{"compound": "RbNaRhF6", "space_group": "P312", "method": "HISS", "remark": "without LO-TO splitting", "highest-frequency Γ mode without LO–TO splitting [cm^-1]": 620}